Calculated properties

interstitial In in amorphous Si₄O₅N₂ (charge state +3, averaged over the lowest-energy site in each cell) was studied in r2SCAN (remark: this method missed its lab check; a learned potential made the glass), where its first-neighbour distance of the In atom equals 1.99 Å.
Within r2SCAN, a single In interstitial in low-density amorphous SiO₂ (charge state +2, averaged over the lowest-energy site in each cell) (remark: this method missed its lab check; the glass is a bond-switching model) is found to have a first-neighbour distance of the In atom of 2.25 Å.
interstitial In in amorphous Si₃N₄ (charge state +3, averaged over the lowest-energy site in each cell) was studied in r2SCAN (remark: this method missed its lab check; a learned potential made the glass; the guest binds to a flaw of the glass in some cells), where its first-neighbour distance of the In atom equals 2.08 Å.
an isolated In atom dissolved in sp²-bonded a-BN (charge state +2, averaged over the lowest-energy site in each cell) was studied in r2SCAN (remark: this method missed its lab check; the glass is a bond-switching model; charge or spin leaves the guest in some cells), where its first-neighbour distance of the In atom equals 2.29 Å.